We ran r²SCAN on an H on metal at interstitial H (charge -1) in amorphous In₂O₃ (remark: such values missed their lab check, which had only other elements; a learned potential made the glass; some sites aren't minima in HSE06; some sites include a lasting rearrangement of the glass; most sites probably have a lower form) and found that its average of abs(C_Q) for hydrogen-2 over the 3 sites where it is bound to 3 In is 0.030 MHz.
When one Cr adatom at the A step of Rh(111), the step with a square microfacet is calculated with RPBE (remark: the same calculation in r2SCAN+rVV10 missed its lab check on metal adatoms), the energy change on adsorbing a free atom at the step's foot (negative if bound) is -3.622 eV.
When zinc blende Zn0.67Mg0.33O with Ce on 2.08% of the cation sites and compensating vacancies on 2.08% of the cation sites (stress-free, one quasi-random Zn30Mg16CeO48 cell) is calculated with r2SCAN+rVV10 (remark: not checked against measurements), the lattice parameter a is 4.544 Å.
When 1L-HfOCl₂ in the NbOI₂-type phase (in a form with no polar shift, on its own relaxed lattice) is calculated with r²SCAN (remark: not checked against measurements; it has no polar well), the energy referenced to the polar configuration is 0.0 meV per 8-atom cell.
When the (Ba_Hf–Ta_Hf) defect complex in monoclinic HfO₂ (charge -1, atom: O with 1 Ta at 1.93 Å, 1 Hf at 1.97 Å, 1 O at 2.32 Å and 1 Ba at 2.36 Å, 1.9 Å from the defect) is calculated with r2SCAN ΔSCF (remark: such values missed their lab check), the oxygen 1s core-electron binding energy minus its value at the same site in the defect-free lattice is -0.22 eV, the O 1s XPS chemical shift vs. the mean of all oxygen sites in the defect-free crystal is -0.46 eV, the initial-state term of ΔE_B(O 1s) (defective minus perfect crystal, same site) is -0.15 eV and the final-state contribution to the O 1s core-level shift relative to the same site in the perfect crystal is -0.07 eV.
When a Ga atom (bonded to 4 O; 3.93 Å from the defect) at an O vacancy holding two H (charge +2; as one H on metal and a hydroxyl; the missing O was bonded to 1 In and 2 Ga; nearest metals Ga at 1.8 Å, Ga at 2.0 Å, In at 2.6 Å, In at 3.3 Å and In at 3.3 Å) in amorphous In-Ga-O with In:Ga = 2:1 is calculated with r²SCAN (remark: not checked against measurements; a learned potential made the glass; includes a lasting rearrangement of the glass; without the cell's charged background, about 0.2 eV higher per unit of positive charge; with the core hole its sign may differ), the initial-state Ga 1s core-level binding energy shift relative to the Ga average in the defect-free film is -0.07 eV and the ΔE_B(Ga 1s, initial state) with respect to the same site in the defect-free cell is -0.09 eV.
When the (Sc_Al–Si_Al) defect complex in 2H-AlN (charge 0, spin 1/2, about C1 symmetry, nucleus: Si with 4 N at 1.71 to 1.79 Å, part of the defect, 3.18 Å from the atom with the most spin) is calculated with PBEsol on HSE06 geometries (remark: the isotropic part lacks core polarization), the isotropic HFCC of ²⁹Si is -50.2 MHz and the silicon-29 dipolar hyperfine coupling constant (A∥ − A_iso)/2 is -1.56 MHz.
When wurtzite ZnS doped with 41.7% Ca on the cation sites (stress-free, one quasi-random Zn28Ca20S48 cell) is calculated with LDA (remark: not checked against measurements), the kt² is 20.8 %.